[ωB97M(2)//PBE0-D3(BJ)] gas-phase reaction NbH3Cp2 → NbHCp2 + H2 (remark: not checked against measurements): enthalpy change for the reaction at 298 K = 99.1 kJ mol⁻¹